Computed values

Within DFT (LDA), Na2FeGeS4 (No. 5) (uud state) is found to have a largest on-site spin moment of 3.148 Bohr magnetons and a ΔE vs. the FM-start solution of 1.248 meV per Fe atom. Within DFT-HSE06, Ba2FePbO6 (No. 225) (at 9 GPa) (remark: not the ground state) is found to have a density of states N(E) averaged over approximately EF ± 0.2 eV of 0.088 states/eV per atom, a spin polarization ratio near the Fermi energy of 100 % and a largest on-site spin moment of 3.595 Bohr magnetons. Within DFT-PBEsol, YbSe (No. 221) (with the lattice vectors of PuSe) is found to have an average nearest-neighbor distance of 3.045 Å and a mean distance between the ytterbium site and the 8 closest atoms of 3.045 Å. RuWPtAl (No. 216) was studied in DFT-HSE06, where its calculated Eg equals 0.0 eV.